Calculated properties

PBEsol predicts that Ga4Al2P5Sb (Pm) has an avg. NN distance at the P site (4 neighbors) of 2.381 Å.
PBE gives the tungsten ruthenium oxide WRuO4 (Cmmm) (ε_biax = -2.4% in the (001) plane) an average volume per atom of 10.9 Å³/atom.
PBEsol gives příbramite (CuSbSe2) (Pnma) (+1.5% biaxial strain in the (001) plane) a calculated band gap of 0.43 eV. As measured, CuSbSe2 (orthorhombic, Pnma) has an optical gap of 1.05 eV (single crystal, solvothermally grown).
PBE predicts that KFeTe2 (C2/c) has a length of lattice vector a of 7.791 Å, a b of 12.68 Å, a c lattice constant of 5.930 Å, a D_calc of 4.313 g/cm^3, an average nearest-neighbor distance of 2.809 Å and a lattice angle β of the conventional cell of 113.0 °.
PBEsol gives BaCa2F6 (P-3m1) (P3m1 order with 33% unlike pairs) a D_calc of 3.989 g/cm^3, an average nearest-neighbor distance of 2.357 Å, a length of lattice vector a of 4.035 Å and a c lattice constant of 19.57 Å.
PBE predicts that CoCd2TeO6 (Fm-3m) (keeping the CoPb2TeO6 lattice) has an avg. NN distance at the Cd site (12 neighbors) of 2.862 Å.
SevenNet-0 (machine-learned potential) predicts that In2ScAlN4 (R3m) (+1% biaxial strain in the (0001) plane, other dimensions held) has a strain energy Es of 3.047 meV/atom and a direction-averaged in-plane stress σip (positive for tension) of 4.145 GPa.
LDA gives α-MgH2 (P42/mnm) (remark: doubtful: it includes the strain energy of another functional's geometry) a relative energy E_rel (reference: Pbcn structure) of 2.18 meV/atom.